Calculations on substitutional phosphorus on the selenium site (3-fold site) in BiSb5Se2Te7 (P3m1) (1/6 substitution) with SevenNet-l3i5+D3(BJ) (machine-learned potential) yield a substitution energy E_sub of 0.7 eV.
Calculations on Fr2NaTlF6 (Fm-3m) with PBEsol yield an incompressibility of 35 GPa.
Calculations on a neutral scandium vacancy defect (3-fold site) in Sc3C (R-3m) (supercell of 36 atoms) with r2SCAN yield a density of states N(E) averaged over approximately EF ± 0.4 eV of 1.015 states/eV per atom.
Calculations on a neutral Pt-on-Ga antisite in Mg4Pt2GaSi (P-6m2) (32-atom cell, from the pure elements) with MACE-MPA-0 (machine-learned potential) yield a defect formation energy of 0.6 eV.
With PBEsol, we obtain for a (0001) film of CrCo3 (thickness: approx. 8 Å) (remark: doubtful) a work function of 5.2 eV.
With r2SCAN, we obtain for a (100)-oriented Cd2SnSiAs4 surface (I-4) (t_film = 6.0 Å) an electron affinity of 3.8 eV.
Calculations on the (110) surface of Ta2MoFe (Fm-3m) (4.4 Å film) with LDA yield a work function of 4.6 eV.
With r2SCAN+D3(BJ)-ATM, we obtain for the (001) surface of ZnAs2 (P43212) (9.7 Å film) a VBM depth below vacuum of 4.9 eV.
Calculations on a (100)-oriented PdPtGe surface (P4/nmm) (t_film = 9.6 Å) with r2SCAN yield a γ_surf of 1.4 J/m^2.
With optPBE-vdW, we obtain for the (110) surface of AuAlS2 (P2/c) (9.4 Å film) (remark: doubtful: it includes the strain energy of another functional's geometry) a γ_surf of 0.7 J/m^2.
Calculations on a (010) film of Pt5In (thickness ~12 Å, Cu replacing the outermost Pt atoms) with r2SCAN yield a work function of 4.1 eV.
Calculations on a neutral Ge vacancy in ZnGeN2 (R3m) (28-atom cell, from the pure elements) with optB88-vdW (remark: doubtful: it includes the strain energy of another functional's geometry) yield a defect formation energy of 4.4 eV.